Computed values

Crystal & Symmetry & Case & Functional & Remark & Result \\
\hline
MgCd5Se3Te3 & P3m1 & - & DFT (PBEsol) & - & harmonic average of the effective mass of holes over crystal directions 0.184 m0; Voigt–Reuss–Hill shear modulus 13.86 GPa; Hill Young's modulus E_H 37.65 GPa; elastic stiffness c11 64.67 GPa; elastic stiffness c12 37.36 GPa \\
NaLuTi2O6 & Amm2 & - & WC & - & harmonic average of the effective mass of holes over crystal directions 1.436 m0 \\
BaSrSnTiO6 & Pmm2 & - & DFT (PBEsol) & doubtful & harmonic average of the effective mass of holes over crystal directions 1.101 m0 \\
Y2Sc4GaN7 & R3m & on the lattice of Y2Sc4InN7 & DFT (PBEsol) & doubtful: the gap is so narrow that the bands may be inverted & harmonic average of the effective mass of holes over crystal directions 0.571 m0 \\
BaSrIn2O5 & Cc & - & DFT (r2SCAN) & doubtful & harmonic average of the effective mass of holes over crystal directions 0.725 m0 \\
alpha-TiNBr & - & +1.5% biaxial strain in the (001) plane, other dimensions held & PBE+D3(BJ) & doubtful & harmonic average of the effective mass of holes over crystal directions 0.259 m0 \\
GeSi2N4 & P21/m & +1% biaxial strain in the (001) plane & vdW-DF & - & harmonic average of the effective mass of holes over crystal directions 1.101 m0 \\
PbCdSSe & R3m & - & DFT (PBE) & - & harmonic average of the effective mass of holes over crystal directions 0.490 m0 \\
SnSi5C6 & P3m1 & - & DFT (PBE) & - & harmonic average of the effective mass of holes over crystal directions 0.614 m0 \\
ordered Sn1.5Ge0.5SiN4 & Pm & +1% uniaxial strain along [001] & DFT (PBE) & doubtful & harmonic average of the effective mass of holes over crystal directions 2.359 m0 \\
ordered Mg0.25Cd0.5Zn0.25Se & Cm & - & DFT (PBEsol) & - & harmonic average of the effective mass of holes over crystal directions 0.278 m0 \\
SrPbHf2O6 & P4/mmm & - & DFT (LDA) & doubtful & harmonic average of the effective mass of holes over crystal directions 1.508 m0 \\